Simulation summary

| Compound | Symmetry | Case | Functional | Remark | Result |
|---|---|---|---|---|---|
| M-YTaO4 | C2/c | K substituting for Y, 1 in 8 | LDA | - | net μ_spin per cell 2 μB; largest local magnetic moment (spin contribution) 0.577 μB |
| InGaS2 | P63mc | neutral Ga vacancy, 32-atom cell | r2SCAN+D3(BJ) | doubtful: the moment doesn't fit the electron count, so bands are partly filled on this k-mesh | net μ_spin per cell 0.774 μB; largest local magnetic moment (spin contribution) 0.073 μB |
| RbCaCl3 | R3c | neutral Rb-on-Ca antisite, 40-atom cell | r²SCAN | - | net μ_spin per cell 1 μB; largest local magnetic moment (spin contribution) 0.103 μB |
| tetragonal Mg3BN3 | P4/mmm, #123 | Mn_B defect, 1 in 8 | PBEsol | - | net μ_spin per cell 0.000 μB |
| CsK2InCl6 | R3 | Ba substituting for K (site 2 of 2), 1 in 6 | mTASK | - | net μ_spin per cell 1 μB; largest local magnetic moment (spin contribution) 0.447 μB |
| rhombohedral TlTaF6 | R-3, #148 | neutral V_Tl defect, 32-atom cell | r²SCAN | doubtful | net μ_spin per cell 0.250 μB; largest local magnetic moment (spin contribution) 0.042 μB |
| CuB2C8N8 | - | P_N defect (site 1 of 3) in a sheet, 1 in 8 | r²SCAN | - | net μ_spin per cell 1 μB; largest local magnetic moment (spin contribution) 0.753 μB |
| tetragonal La3Ni2N3P2 | I4/mmm, #139 | neutral V_N defect (next to 6 La), 50-atom cell | HSE06 | - | net μ_spin per cell 1.035 μB; largest local magnetic moment (spin contribution) 0.034 μB |